First-principles data

Crystal	Space group	Method	Magnetic moment [μB/atom]
Fe3CoGe4	R3	r2SCAN meta-GGA	0.0